formula; space group; case; theory; result
HfZrS2Se2; C2/m; sheet, 1 layer; r2SCAN+D3(BJ); computed band gap 1.11 eV
GdLa₂O₃ (10-10) surface; P-3m1, No. 164; 12.2 Å thick layer; PBEsol; surface energy 1.33 J/m²